Calculated properties

hcp Zr (11-27)[1-100] symmetric tilt grain boundary | DFT (r2SCAN) (remark: not checked against measurements; r2SCAN puts another bulk phase lower; may depend on the cell's size; the boundary is a wide layer) | W_sep (to plain, relaxed crystal faces): 3.11 J m⁻²
amorphous 2:3:1 indium-gallium-zinc oxide, O atom (bonded to 2 In and 1 Zn; 3.98 Å from the defect) at interstitial H (charge -1; as a hydroxyl; nearest metals Zn at 2.5 Å, Ga at 2.6 Å, In at 2.8 Å, In at 2.9 Å and In at 3.0 Å) | LAK on r2SCAN geometries (remark: such values missed their lab check; a learned potential made the glass; metals trap two of the electrons, and in HSE06 such forms are almost never as stable as charge +1; includes a lasting rearrangement of the glass) | oxygen-17 quadrupolar coupling C_Q: 4.10 MHz
SnO2 (P42/mnm) with Ce on 2.08% of the Sn sites (5.7×10²⁰ cm⁻³), periodic array of neutral dopants, at the undoped r2SCAN lattice, no spin-orbit coupling | LAK on r2SCAN geometries (remark: not checked against measurements) | valence-band shift ΔE_v relative to the undoped crystal, aligned at the host cores: -0.005 eV | unfolded weight at the valence band edge E_v: 99 % | Ce character at the top of the valence band: 0.0 % | change in CBM energy due to doping, with the host atom cores as reference: 0.120 eV | unfolded spectral weight of the conduction band minimum: 95 % | atom-projected weight of Ce at the conduction band edge E_C: 0.1 %
Si on Ti sites of the (113) twin boundary in the C54 polymorph of TiSi₂, 2.79 solute atoms nm⁻², cell setting with a shortest and c longest | r2SCAN + Landauer transport (remark: this method missed its lab check on pure metals' clean boundaries; may not be converged) | increase in resistance-area product over the clean boundary: 0.61 fΩ m² | resistance-area product: 2.28 fΩ m² | mean electron reflectivity: 57.8 % | Landauer G/A: 0.2533 ×10¹⁵ S/m²
the reaction HI* + O* → OH* + I* on Si-terminated IrSi(011) (axes b < a < c) | RPBE//rev-vdW-DF2 | activation energy E_a (reference: reactants adsorbed separately): 0.13 eV
a vacancy of S in free-standing monolayer WSSe (Janus 2H) | dielectric-dependent range-separated hybrid r2SCAN (remark: a charge is only barely stable; such values missed their lab check) | (0/+) CTL above the VBM: 0.05 eV | (0/+) CTL below the CBM: 2.72 eV | defect level ε(+1/0) with respect to the vacuum level: -6.07 eV
RuAl (ruthenium aluminide) (Pm-3m, cubic), S trapped at a vacancy of Ru, S coordinated by 7 Ru and 4 Al, one Al displaced from its lattice site onto the Ru sublattice | DFT (r2SCAN) | smallest ħω of the three localized S modes in a rigid host lattice: 29 meV | second-lowest of the three local vibrational mode energies of S (host atoms fixed): 29 meV | highest of the three localised-mode energies of sulfur (frozen host): 38 meV
B4 zinc oxide, oxygen-site nitrogen adjacent to oxygen-site nitrogen, charge -1, spin 1/2, about Cs symmetry, nucleus: N with 4 Zn at 1.93 to 1.96 Å, part of the defect and with the most spin, mean of 2 alike | DD-PBE0 on HSE06 geometries | isotropic ¹⁴N hfcc: 18.5 MHz | dipolar hyperfine coupling T of ¹⁴N (A∥ = A_iso + 2T): 19.3 MHz | ¹⁴N NQCC: 3.16 MHz | spin density integrated over the atom's Voronoi cell: 0.394 electrons